Simulation summary

Crystal & Method & Remark & Energy relative to the free gas (at the transition state for passing through) [eV] \\
\hline
single Ne atom on free-standing monolayer 1H-MoS$_2$ with two S vacancies, one per face, as close together as possible & r2SCAN+rVV10 & r2SCAN+rVV10 missed its lab check on the few such cases measured; bonds of the sheet break open & 6.04 \\